DFT results

compound & space group & theory & result \\
\hline
SrMgPtO4 & Pnma & hybrid DFT (HSE06) & calculated electronic band gap 3.08 eV \\
Sc4N3 & R-3m & phonons alone in PBEsol, at 300 K & electron mean free path at 300 K 15.1 nm \\
Li2InAlSi2 & I-42d & G0W0 with spin-orbit coupling & calculated electronic band gap 0.65 eV \\
triclinic Cl2 S3 Sn2 Te1 & P1 & r2SCAN+rVV10 & shear modulus G 10 GPa; E 27 GPa \\